DFT results

1. (11-20) slab in vacuum with 10 cation layers cleaved from bulk wurtzite GaN (space group P6_3mc), H2O adsorbed on both faces, 4 per 29 Å² on each: r²SCAN+rVV10 (remark: not checked against measurements) energy relative to bulk wurtzite (P63mc) and isolated H2O at 0 K -279.1 meV per cation
2. free-standing (110) film of 10 cation layers cut from zinc blende (F-43m) AlN, indexed with a = 4.4 Å, b = 4.4 Å, c = 4.4 Å, (2×2) slab, each surface with 5 adsorbed H2O per 54 Å²: r²SCAN on r²SCAN+rVV10 geometries (remark: not checked against measurements) energy relative to bulk wurtzite (P63mc) and isolated H2O at 0 K -227.8 meV per cation, energy of the crystal that it was cut from relative to the bulk wurtzite (P63mc) phase 48.1 meV per cation
3. (10-10) slab in vacuum with 6 cation layers cleaved from bulk wurtzite ZnO (space group P6_3mc), (2×1) surface cell of 34 Å², 2 H2O adsorbed per side: r²SCAN+rVV10 (remark: not checked against measurements) energy relative to bulk wurtzite (P63mc) and isolated H2O at 0 K -25.0 meV per cation